Formula, Symmetry, Functional, Result
TlMoF6, C2/m, r2SCAN+U, volume 16.6 Å³ per atom
Pa2VN3, "Immm, no. 71", r2SCAN meta-GGA, energy of formation -1.64 eV per atom
Na3Tl2OsO6, "C2/m, no. 12", r2SCAN meta-GGA, energy of formation -1.30 eV per atom
RbAgCuF6, "C2/c, no. 15", r2SCAN meta-GGA, largest atomic moment 1.13 μB; magnetisation 0.00 T; lead of parallel spins over the best other order -86 meV per magnetic atom